DFT results

## monoclinic ordered Ge0.25Si0.75C (Cm), +3% shear strain between [001] and [010]
PET-MAD-S 1.6 (machine-learned potential) results
strain energy per atom: 5.120 meV/atom
shear stress τ: 5.179 GPa

## SiO2 (P6422), -1% uniaxial strain along [11-20]
Tersoff (force field) results
strain energy per atom: 0.380 meV/atom
σ (uniaxial, tension positive): -0.841 GPa

## orthorhombic selenium dioxide (SeO2) (Pmc21), +2% biaxial strain in the (001) plane
PET-OMAD-S+D3(BJ) (machine-learned potential) results
strain energy per atom: 2.771 meV/atom
⟨σ∥⟩ (tension positive): 1.620 GPa

## B27 iron monoboride, -1.2% biaxial strain in the (100) plane
MACE-MPA-0 (machine-learned potential) results
strain energy per atom: 3.653 meV/atom
⟨σ∥⟩ (tension positive): -6.357 GPa

## orthorhombic GeSi2C2Sn (Imm2), -0.75% biaxial strain in the (010) plane
PET-OMat-S (machine-learned potential) results
strain energy per atom: 1.393 meV/atom
⟨σ∥⟩ (tension positive): -1.970 GPa

## orthorhombic lanthanum tantalate, +3% shear strain between [100] and [010]
PET-OMAD-S+D3(BJ) (machine-learned potential) results
strain energy per atom: 1.934 meV/atom
shear stress τ: 1.492 GPa

## Mg2AuAg (Fm-3m), -1.5% biaxial strain in the (111) plane
revPBE results
remark: doubtful
strain energy per atom: 3.574 meV/atom

## rhombohedral ZrMoN2 (zirconium molybdenum nitride) (R-3m), -0.75% biaxial strain in the (10-10) plane
DFT (PBE) results
remark: doubtful
strain energy per atom: 1.584 meV/atom

## rhombohedral InAlO3 (indium aluminum oxide) (R3), +2.25% biaxial strain in the (0001) plane
DFT (PBEsol) results
strain energy per atom: 14.12 meV/atom
⟨σ∥⟩ (tension positive): 9.307 GPa

## cristobalite-type boron arsenate, +1% biaxial strain in the (110) plane
PET-MAD-S 1.6+D3(BJ) (machine-learned potential) results
strain energy per atom: 0.968 meV/atom
⟨σ∥⟩ (tension positive): 1.359 GPa

## orthorhombic lithium metatitanate (Li2TiO3) (Immm), +1.12% shear strain between [001] and [100]
DFT (PBE) results
strain energy per atom: 0.089 meV/atom
shear stress τ: 0.334 GPa

## Pt3SeS5, two-dimensional (2D) nanosheet, +1.5% biaxial strain in its plane
PET-OMat-S+D3(BJ) (machine-learned potential) results
strain energy per atom: 5.164 meV/atom
average in-plane stress σ2D (+ tensile, − compressive): 1.445 N/m

## rhombohedral Cu-Al compound CuAl3 (R-3m), +0.5% biaxial strain in the (11-20) plane
EAM (force field) results
strain energy per atom: 0.479 meV/atom
⟨σ∥⟩ (tension positive): 1.065 GPa

## tetragonal Ni2PCl (P-4m2), +1.6% biaxial strain in the (110) plane
PET-OMat-S (machine-learned potential) results
strain energy per atom: 2.623 meV/atom
⟨σ∥⟩ (tension positive): 1.659 GPa

## B1 aluminum arsenide, +3% biaxial strain in the (001) plane, other dimensions held
GFN1-xTB (tight binding) results
strain energy per atom: 20.18 meV/atom
⟨σ∥⟩ (tension positive): 5.657 GPa

## 2H-tin disulfide, -1% biaxial strain in the (0001) plane
DFT (LDA) results
strain energy per atom: 2.189 meV/atom
⟨σ∥⟩ (tension positive): -1.589 GPa

## ZrVSe4 (Pc), +1.6% biaxial strain in the (001) plane, other dimensions held
SevenNet-l3i5 (machine-learned potential) results
remark: doubtful: it relaxed to a cell whose proportions differ from the given one's by over 8%
strain energy per atom: 4.623 meV/atom
⟨σ∥⟩ (tension positive): 2.063 GPa

## trigonal ordered Mg0.25Zn0.75O (P3m1), -3% uniaxial strain along [0001]
DFT (PBE) results
strain energy per atom: 3.882 meV/atom
σ (uniaxial, tension positive): -2.769 GPa

## ScGe2SbTe5 (P3m1), -2.4% biaxial strain in the (0001) plane
DFT (LDA) results
strain energy per atom: 9.810 meV/atom
⟨σ∥⟩ (tension positive): -2.401 GPa

## InGaAlSb3 (Imm2), +1.5% shear strain between [010] and [100]
DFT (PBEsol) results
strain energy per atom: 0.397 meV/atom
shear stress τ: 0.276 GPa

## ZnSnO3 (C2/m), +1.2% uniaxial strain along [010]
DFT (PBEsol) results
strain energy per atom: 1.188 meV/atom
σ (uniaxial, tension positive): 2.612 GPa

## rhombohedral LiSbTe2 (R-3m), -3% biaxial strain in the (0001) plane, other dimensions held
DFT (PBE) results
strain energy per atom: 14.34 meV/atom
⟨σ∥⟩ (tension positive): -2.841 GPa

## hexagonal HgCaOS (P63mc), +1.6% biaxial strain in the (0001) plane
SevenNet-0 (machine-learned potential) results
strain energy per atom: 3.755 meV/atom
⟨σ∥⟩ (tension positive): 1.788 GPa

## InAl3C3 (P-6m2), +0.75% uniaxial strain along [1-100]
MACE-MPA-0 (machine-learned potential) results
strain energy per atom: 0.426 meV/atom
σ (uniaxial, tension positive): 1.337 GPa